Computed values

r2SCAN run on AgTeO3 (P21/m) finished: ε_inf = 5.03, wavenumber of the lowest optical phonon at the Γ point = 17 1/cm, highest zone-centre phonon wavenumber with the longitudinal-optical (LO) correction = 771 1/cm
r2SCAN+U run on Na4Li2Fe3P4O16 (P-1) finished: shear modulus of elasticity = 42 GPa, Young's modulus = 107 GPa
r2SCAN+rVV10 run on chalcopyrite BeSiAs2 finished: shear modulus of elasticity = 64 GPa, Young's modulus = 154 GPa
r2SCAN run on (21-30)-oriented Ti5Si3C surface (P63/mcm) finished: specific surface energy = 2.3 J m⁻²